Calculated properties

Q: What does RPBE//r2SCAN+rVV10 give for the etch step (*O)3Hf(OH) + HF(g) + H2O(g) → (*O)3HfF + H2O(g) + H2O(g) (HF replacing OH, with H2O as the proton's relay; Hf in place of the reacting Si atom) on SiO2(101) surface in the α-cristobalite phase with a silanol number of 4.9 OH/nm² (single silanols) (1.63 nm² surface cell) (remark: not checked against measurements; a lower adsorbed state, with the proton already passed, may exist)?
A: The pre-reaction coadsorption energy of the two molecules (negative values indicate binding) is -0.97 eV.

Task: estimate the HSE06-D3(BJ)//r2SCAN+rVV10 with a ωB97M-V cluster correction result for the etch step (*Ge)2(*GeH)Si(OH) + H2O(g) + H2O(g) → (*Ge)2Si(OH)2 + *GeH2 + H2O(g) (H2O breaking the Si-Ge dimer bond, with a second H2O as the proton's relay) on Si0.5Ge0.5(100)-(2×1), with one H on each dimer atom (at the Si that starts bonded to O at 1.66, Ge at 2.39, Ge at 2.39 and Ge at 2.46 Å, whose 2.46 Å bond breaks, 1.22 nm² cell) (remark: not checked against measurements; one random arrangement of the alloy).
Answer: pre-reaction coadsorption energy of the two molecules (negative values indicate binding) -0.84 eV, energy of reaction for infinitely separated reactants and products -1.04 eV, ΔE (separated reactants → adsorbed products) -1.24 eV and E_des of the gaseous product 0.20 eV

Q: What does r2SCAN+rVV10 give for the etch step (*N)3Si(NH2) + HF(g) + H2O(g) → (*N)2SiF(NH2) + *NH + H2O(g) (HF breaking the Si-N back bond, with H2O as the proton's relay) on a-Si3N4 surface at coverages of 4.3 nm⁻² for NH2 and 4.3 nm⁻² for NH (Si site with initial Si-N bond lengths of 1.72, 1.75, 1.77 and 1.77 Å, cleavage of the 1.77 Å bond, 1.16 nm² surface cell) (remark: not checked against measurements; one patch of a glass that a learned potential made; one site of one small amorphous model; the surface is metastable, as it has a lower form)?
A: The pre-reaction coadsorption energy of the two molecules (negative values indicate binding) is -1.40 eV.

Q: What does RPBE//r2SCAN+rVV10 give for the etch step (*Si)2SiF2 + HF(g) + H2O(g) → (*Si)SiF3 + *SiH + H2O(g) (HF breaking the Si-Si back bond, with H2O as the proton's relay; once the site has reacted with 1 HF) on Si(100)-(2×1), with one H on each dimer atom (1.18 nm² cell) (remark: not checked against measurements)?
A: The ΔEco-ads of the two molecules prior to reaction (negative means binding) is -0.10 eV, the reaction energy at infinite separation of both reactants and products is -0.73 eV, the ΔE_rxn (separated reactants → adsorbed products, before desorption) is -0.50 eV and the energy to desorb the gaseous product is -0.23 eV.

Q: What does HSE06-D3(BJ)//r2SCAN+rVV10 give for the etch step *Ti + *OH + HF(g) + HF(g) → *Ti-F + HF(g) + H2O(g) (HF turning OH into H2O, with a second HF as the proton's relay) on hydroxylated anatase TiO2(001) with 4.7 μ1-OH per nm² (1.28 nm² surface cell) (remark: not checked against measurements)?
A: The ΔEco-ads of the two molecules prior to reaction (negative means binding) is -1.21 eV and the ΔE (separated reactants → separated products, best site) is -0.42 eV.

Q: What does HSE06-D3(BJ)//r2SCAN+rVV10 with a ωB97M-V cluster correction give for the etch step (*Ge)(*GeH)2GeH + HF(g) + HF(g) → (*Ge)(*GeH)2GeF + HF(g) + H2(g) (HF replacing H, with a second HF as the proton's relay) on Ge(110) surface with each topmost Ge atom bonded to one H atom (1.36 nm² surface cell) (remark: not checked against measurements)?
A: The pre-reaction coadsorption energy of the two molecules (negative values indicate binding) is -0.43 eV, the energy of reaction for infinitely separated reactants and products is -0.32 eV, the ΔE (separated reactants → adsorbed products) is -0.78 eV and the desorption energy E_des of both gas-phase products is 0.46 eV.